Calculated properties

* InGaZnO₄ (amorphous), O atom (bonded to 1 In, 1 Ga and 2 Zn; 2.39 Å from the defect) at an O vacancy holding one H (charge +1; as H on metal; the missing O was bonded to 1 In, 2 Ga and 1 Zn; nearest metals Zn at 2.0 Å, Ga at 2.2 Å, In at 2.3 Å, Zn at 3.3 Å and Ga at 3.4 Å): r2SCAN meta-GGA (remark: such values missed their lab check; a learned potential made the glass; includes a lasting rearrangement of the glass) C_Q(¹⁷O) 3.65 MHz, quadrupolar asymmetry 0.45